a single In adatom at a B step (with a triangular microfacet) of Hf(0001) by RPBE (remark: the same calculation in r2SCAN+rVV10 missed its lab check on barriers; the program warned about an electronic state) => step-edge diffusion barrier (hopping along the step's foot) 0.279 eV
splitting of SiI2CH2CHCH2* into CH2CHCH2* + SiI2* on the mixed cobalt/silicon-terminated CoSi2(110) surface by harmonic transition-state theory on RPBE//rev-vdW-DF2 (remark: no saddle, and the path may rise further) => log10 of the rate constant of the forward reaction in s⁻¹ at 200 °C 4.8, log10 of the rate constant of the forward reaction in s⁻¹ at 300 °C 6.4, log10 of the rate constant of the forward reaction in s⁻¹ at 400 °C 7.6
monoclinic ZrO2 in #14, Nb_Zr-H_i associate, charge +1, spin 1/2, about C1 symmetry, nucleus: Nb with 7 O at 2.05 to 2.21 Å and 1 H at 2.34 Å, part of the defect and with the most spin by r²SCAN on HSE06 geometries (remark: transition-metal guests' couplings missed their lab check; much of the isotropic part may be the PAW potential's error; the PAW potential put a test molecule's isotropic part far off; the orbital term is left out, and may be large; in a test radical the isotropic part was over 25% off the all-electron value) => ⁹³Nb isotropic hyperfine coupling constant -276 MHz
bare cubic TaN(100), distorted, surface Ta atom (bonded to 4 N, and to Cl of the adsorbate; 0.7 Å below the adsorbate-free surface's top heavy atom) beside reacted SiCl2 (split into ClSi (on N and Ta) and Cl (on Ta)), coverage 0.65 per nm² by RPBE ΔSCF on r²SCAN+rVV10 geometries (remark: its lab check passed, but had no case like this; the thin slab distorts; the surface is metastable, as it has a lower form; includes a rearrangement of the slab; the slab is probably too thin, so it may be 0.4 eV off; other products may be lower) => ΔE_B(Ta 4f7/2) relative to the substrate line -0.65 eV
Si-site vacancy close to the SiO2/Si0.75Ge0.25(001) interface with relaxed Si0.75Ge0.25, 1.2 Å into the Si0.75Ge0.25 from interface 1, at a site bonded to 1 Ge + 1 O + 2 Si by HISS (remark: one site in one model; includes a wider rearrangement of the stack; the carrier is trapped on other atoms nearby; its rebonding leaves an atom further out short of a bond; not converged with the cell's size; the same calculation in HSE06 missed its lab check) => spacing of the (q/q−1) and (q+1/q) charge transition levels, U_eff = ε(q/q−1) − ε(q+1/q), at q = 0 0.84 eV
3C-SiC, Rh_Si center, 3C polytype, charge -1, spin 1, about Cs symmetry, nucleus: Si with 4 C at 1.87 to 1.90 Å, 3.08 Å from the atom with the most spin, mean of 2 alike by r²SCAN on HSE06 geometries (remark: the ground state is unsure) => net unpaired spin inside the atomic Voronoi polyhedron 0.017 electrons
AlCo in #221, P interstitial migration, highest TS for 3D diffusion, P coordination: 2 Co + 3 Al, off-lattice host Al by r2SCAN (remark: run without spin, though r2SCAN would give the crystal moments) => lower vibrational energy ħω of P perpendicular to the migration path (host atoms fixed) 61 meV, ħω of P (stiffer of two modes perpendicular to the path, fixed host) 66 meV
β-Si3N4(0001) with 6.0 NH2 and 6.0 NH per nm², etch step (*N)2(*NH)SiF + HF(g) + HF(g) → (*N)(*NH)SiF2 + *NH + HF(g) (HF breaking the Si-N back bond (to *N), with a second HF as the proton's relay), 1.50 nm² cell by ωB97M-V//r²SCAN+rVV10 with a CCSD(T) cluster correction (remark: r2SCAN+rVV10 missed its lab check on barriers; a barrierless path may exist; a better way to the gas may need less; a higher saddle may lie on the way; the saddle covers only part of the step) => E_a,overall (largest rise from any state to a later one, incl. desorption) 1.52 eV
hydroxylated α-cristobalite SiO2(101) (single silanols, 4.9 OH/nm²), band of the O-H stretch of weakly hydrogen-bonded OH bonded to Si (the lower in wavenumber of 2 such; one mode per cell) at the reacting site before the step O-H* + Hf(NEtMe)4 → O-Hf(NEtMe)3* + HNEtMe, supercell cross-section 1.6 nm² by PBEsol => average length of the stretching bonds 0.984 Å
near-interface H interstitial in the o-Hf0.5Zr0.5O2(100)/a-Al2O3 stack, depth 0.2 Å in o-Hf0.5Zr0.5O2 (from interface 2), 1 O neighbours at q = +1, 1 Al neighbours at q = -1 by r2SCAN (remark: one site in one model; a metastable level in HSE06; the H stays a proton, with its electrons on the stack's own atoms; the same calculation in HSE06 missed its lab check) => trap energy above the o-Hf0.5Zr0.5O2 valence band maximum, +1/0 transition 4.20 eV
wurtzite GaN in #186, Ru_i center, spin-1/2 center with charge +1, near-Cs symmetry by DD-PBE0 on HSE06 geometries (remark: this charge is never the stable one) => combined contribution of all gallium atoms to the net spin magnetisation 0.05 electrons, combined contribution of all nitrogen atoms to the net spin magnetisation 0.23 electrons, combined contribution of all ruthenium atoms to the net spin magnetisation 0.72 electrons
(110) surface of molybdenum, initially bare, with 4.8 fluorine atoms added per square nanometer, recoil ejection of Mo from the surface, outward kick perpendicular to the surface on the Mo atom (10 Mo-Mo plus 2 Mo-F surface bonds, 1.37 Å below the top atom), 0.84 nm² supercell at 0 K by r2SCAN (remark: this method missed its lab check on differences between elements' cohesive energies) => energy cost of removing a neutral molybdenum atom with all atomic positions fixed 7.05 eV
bare Pt(111), ordered monolayer of the phosphonic acid C6H6F9O3P (R-PO(OH)2 → RPO3H* + ½ H2, R = 1H,1H,2H,2H-perfluorohexyl), 3 molecules per nm², 1 per cell by r²SCAN+rVV10 on rev-vdW-DF2 geometries (remark: this kind of calculation missed its lab check; such changes were mostly too negative) => work function shift relative to the uncoated surface -0.11 eV
bare AlAs(110), reaction Te (adatom) + As (top layer) → Te (top layer) + As (adatom) (incorporation of an adatom), slab area 1.36 nm² per cell by HSE06-D3(BJ)//r²SCAN+rVV10 (remark: its k-points omit Γ, so the gap may be too wide) => calculated gap of the thin slab with its surface states (with Te as an adatom) 2.06 eV, highest occupied level of the slab (with Te as an adatom, relative to vacuum) -5.84 eV, lowest unoccupied level of the slab (with Te as an adatom, relative to vacuum) -3.78 eV, calculated gap of the thin slab with its surface states (with Te in the top layer, and the As atom that it displaced as an adatom nearby) 1.86 eV, highest occupied level of the slab (with Te in the top layer, and the As atom that it displaced as an adatom nearby, relative to vacuum) -5.66 eV, lowest unoccupied level of the slab (with Te in the top layer, and the As atom that it displaced as an adatom nearby, relative to vacuum) -3.80 eV
amorphous form of Ga2O3, O atom (bonded to 3 Ga; 2.71 Å from the defect) at an O vacancy (charge 0; the missing O was bonded to 3 Ga; nearest metals Ga at 1.4 Å, Ga at 1.6 Å, Ga at 2.3 Å, Ga at 3.1 Å and Ga at 3.6 Å) by r2SCAN (remark: such values missed their lab check; a learned potential made the glass) => C_Q(¹⁷O) 5.70 MHz, quadrupolar asymmetry 0.07
single-atom Ni adsorbate on free-standing puckered GeSe monolayer by r²SCAN+rVV10 + SOC (remark: depends on the cell's size; an unsure charge correction; such values missed their lab check) => transition level ε(+2/+1) measured from the VBM -0.52 eV, transition level ε(+2/+1) measured down from the CBM 2.09 eV, ε(+2/+1) vs. vacuum -5.49 eV
regular Si-Si bond with added NH near the interface of Si4O5N2 on Si(001), 0.1 Å into the a-Si4O5N2 from interface 2 by r2SCAN (remark: one site in one model; a lower state of another sort isn't counted; a lower structure may be missing; the passivant doesn't stay bonded at the defect; the defect moves or rebonds away from this site; not checked against measurements) => binding energy of NH at the defect relative to a free NH radical (positive if bound), same charge 0 before and after 4.82 eV, E_b (positive = bound) vs. free NH radical, E_F = E_VBM of Si 4.82 eV, NH binding energy vs. the free radical, positive when bound, E_F at Si mid-gap 4.82 eV, ΔE_b (positive if bound) vs. free •NH, E_F = E_c of Si 4.82 eV
the reaction chd* → cyclo[CH2CHCHCHCHCH]* + H* on Rh(111) precovered with 1.9 (EtCp) per nm², 1.57 nm² cell, chd: 1,3-cyclohexadiene by harmonic transition-state theory on optB88-vdW//rev-vdW-DF2 (remark: the same calculation in rev-vdW-DF2 missed its lab check on clean surfaces' barriers; may be too fast, as any rise to the separated fragments isn't counted) => log10 of the rate constant of the forward reaction in s⁻¹ at 200 °C 9.3, log10 of the rate constant of the forward reaction in s⁻¹ at 300 °C 10.0, log10 of the rate constant of the forward reaction in s⁻¹ at 400 °C 10.5
hydroxylated monoclinic HfO2(-111), with 2.3 terminal OH, 2.3 bridging OH and 2.3 H2O per nm², Hf atom (in C6H19HfN3; bonded to 3 N, and to 3 O of the surface) of reacted Hf(NMe2)4 (split into C6H19HfN3 (with H from the slab, on Hf and O) and C2H7N (with H from the slab, with no bond to the surface)), coverage 0.76 per nm² by HSE06 ΔSCF on r²SCAN+rVV10 geometries (remark: not checked against measurements; other products may be lower; less sure for a transition metal in a compound) => ΔE_b(Hf 4f7/2) with respect to Hf with 4 N nearest neighbors in gaseous Hf[N(CH3)2]4 0.63 eV
TaC in #225, vacancy-mediated migration of Os, replacing tantalum, with a tantalum-site vacancy as its partner by RPBE on r²SCAN geometries (remark: not checked against measurements; activation energies built on it missed their lab check) => 3D migration barrier 4.51 eV, highest transition-state energy among the impurity hops, referenced to the ground-state impurity–vacancy complex 3.01 eV
H2O2 adsorbed on amorphous Al2O3 with 7.2 F per nm², molecular adsorption, coverage 0.90 nm⁻² by r²SCAN+rVV10 (remark: one small patch, and a learned potential made the glass; the surface is metastable, as it has a lower form; a bond of the surface opens) => substrate deformation energy E_def,sub 0.49 eV, E(adsorbate in adsorbed geometry) − E(relaxed free adsorbate) 0.05 eV, interaction energy between the deformed adsorbate and the deformed surface -1.89 eV, dispersion component of the adsorption energy from the nonlocal correlation functional -0.13 eV, ZPE change on adsorption 0.09 eV, highest adsorbate harmonic frequency 3738 1/cm
formation of HCOO* and H* from HCOOH* on the Ru(0001) slab with Cp preadsorbed at a surface density of 1.9 nm⁻², cell cross-section 1.59 nm^2 by harmonic transition-state theory on rev-vdW-DF2 (remark: this method missed its lab check on clean surfaces' barriers; any barrier to entering the layer is left out) => log10 of the reactive uptake coefficient at 300 °C, excluding site blocking by the layer 0.0
ordered Hf0.5Zr0.5O2 in #7, Rh_Hf center, total spin moment of 1 μB in the -2 charge state and 0 μB in the -3 charge state, with a metastable structure in the -3 charge state by r2SCAN (remark: a lower electronic state was found; such energies were too low in their lab check) => vertical optical ionization energy, electron to the conduction band, initial charge state -3 1.98 eV
In-Ga-O in the amorphous phase (In:Ga at. ratio 2:1), Ga atom (with a share of the trapped electrons; neighbours O at 1.90, 1.96, 2.02 and 2.07 Å; nearest metal In at 2.71 Å; 4.5 Å from the defect) at interstitial H (charge -1; as a hydroxyl; nearest metals Ga at 2.3 Å, Ga at 2.4 Å, In at 2.6 Å, In at 2.8 Å and Ga at 3.0 Å) by r2SCAN (remark: a learned potential made the glass; it may ionize in a larger cell; metals trap two of the electrons, and in HSE06 such forms are almost never as stable as charge +1; includes a lasting rearrangement of the glass) => additional s electron count in the atom's sphere compared with its defect-free value 0.07